[GGA-PBEsol] tetragonal ordered Ge₀.₅Si₀.₅O₂ (space group P-42₁m, no. 113), neutral point defect V_{O} (next to 2 Ge and 1 Si), 24-atom cell, from the pure elements: energy of formation = 4.77 eV
[GGA-PBE] tetragonal Ni₃Fe (space group I4/mmm, no. 139), point defect Cu_{Fe}, 20% Cu: density of electronic states g(E) within roughly 0.4 eV on either side of the Fermi level = 0.985 states/eV per atom, DOS spin polarization near EF = -58.09 %, net spin magnetic moment per cell = 20.25 μ_B, largest local spin magnetic moment μ_spin = 2.829 μ_B
[PBE+D3(BJ)] 2H-WSSe: volume per atom = 18.5 Å3/atom
[MACE-MPA-0 (machine-learned potential)] rhombohedral TaSi₄C₅ (space group R3m, no. 160), neutral point defect V_{C} (site 2 of 5), 40-atom cell, from the pure elements: energy of formation = 1.20 eV
[HSE06@PBE] orthorhombic Nb₂O₅ (diniobium pentoxide) (space group Pmmn, no. 59), (010) surface plane, 12.9 Å film: conduction band minimum below the vacuum level = 3.70 eV [measured: Nb2O5 (phase not stated): electron affinity = 4.25 eV]
[Stillinger-Weber (force field)] monoclinic Zn₆SeTe₅ (space group C2, no. 5) (remark: without LO-TO splitting): highest optical phonon frequency at Γ = 303 1/cm
[GGA-PBEsol] theta-Al₂Cu(100) surface (space group I4/mcm, no. 140), 6.1 Å film (remark: doubtful: it includes the strain energy of another functional's geometry): surface energy = 1.47 J/m2
[PW91] trigonal B₃N₂P (space group P3m1, no. 156), point defect C_{N} (site 2 of 2), 1 in 8: density of electronic states g(E) within roughly 0.4 eV on either side of the Fermi level = 0.043 states/eV per atom